According to DFT (r2SCAN), AuInS<sub>2</sub> (space group P4<sub>2</sub>/m, No. 84) has a ΔE<sub>f</sub> of -0.48 eV per atom. According to MACE-MPA-0+D3(BJ) (machine-learned potential), ordered Cd<sub>0.25</sub>Zn<sub>0.75</sub>O (space group P-4m2, No. 115) has a volume of 13.1 Å^3/atom. At the mBJ level, Sr<sub>2</sub>CaSnTe<sub>2</sub>Se<sub>2</sub> (space group P2/m, No. 10) ([001], [010] shear strain component = +1.2%) shows a computed minimum direct energy gap of 2.209 eV. According to DFT (r2SCAN), MgMn<sub>2</sub>P<sub>2</sub> (space group P-3m1, No. 164) (remark: doubtful) has a C44 of 32.47 GPa, a VRH Poisson's ratio of 0.279, a speed of sound (longitudinal, polycrystalline) of 5.294 km s⁻¹, a transverse acoustic velocity v<sub>T</sub> in polycrystalline form of 2.932 km s⁻¹ and a Debye temperature Θ<sub>D</sub> from the average sound velocity of 387.7 K.